γ-molybdenum monocarbide [P-6m2] by r²SCAN -> Mo 4d partial density of states at the Fermi level per eV per Mo atom 0.28, C 2p partial density of states at the Fermi level per eV per C atom 0.078
C<sub>5</sub>H<sub>11</sub>N<sub>13</sub>O<sub>7</sub> [P-1] by r²SCAN+rVV10 -> number of 2p electrons per nitrogen atom in filled states 3.2, occupied N 2p band center relative to the valence band maximum -6.15 eV
Rb2U3O8(TeO3)2 [P-1] by r²SCAN shifted to the HSE06 gap with spin–orbit coupling -> energy at which direct absorption first reaches 1 per micrometre 3.73 eV, calculated optical absorption onset relative to E<sub>g</sub> 0.20 eV, energy at which direct absorption first reaches 10 per micrometre 4.27 eV, optical absorption coefficient for vertical transitions at a wavelength of 589 nm 0.00 per μm, limiting efficiency of a 0.5-micrometre-thick solar cell based on the direct absorption spectrum 0.5 %
CuInTiSe3 [Cmcm] by r²SCAN -> Im ε<sub>inter</sub> at ħω = 3 eV 9.4, Im ε<sub>inter</sub> at ħω = 5 eV 9.7
Ca<sub>2</sub>Au<sub>5</sub>Zn<sub>4</sub> [Immm] by r²SCAN -> real part of the relative permittivity at 633 nm -13, imaginary part of the relative permittivity at 633 nm 11
SrCo<sub>3</sub>Ga<sub>2</sub> [P6/mmm] by r²SCAN -> absorption cross section per particle volume (C<sub>abs</sub>/V) for a small sphere immersed in water, 400 to 700 nm 21 μm²/μm³, absorption cross section per particle volume (C<sub>abs</sub>/V) for a small sphere immersed in water, 700 to 1350 nm 6.5 μm²/μm³
NaNpO<sub>2</sub>(OH)<sub>2</sub> [P2<sub>1</sub>2<sub>1</sub>2<sub>1</sub>], 237Np Mössbauer spectrum by r²SCAN -> isomer shift (IS) at the Np site relative to NpAl<sub>2</sub> -28 mm/s
CaCu<sub>5</sub>Al<sub>2</sub> [Immm] by r²SCAN -> R(450 nm) 60 %, R(550 nm) 81 %, R(633 nm) 86 %, R(650 nm) 86 %